Simulation summary

vdW-DF2 run on NbW4Mo5 (space group P4/mmm) finished: electronic density of states near the Fermi level (within about 0.4 eV) = 0.543 states/eV per atom
GGA-PBEsol run on Y2Rh3PdIn2 (space group P3m1), neutral Pd interstitial, 32-atom cell finished: electronic density of states near the Fermi level (within about 0.4 eV) = 0.582 states/eV per atom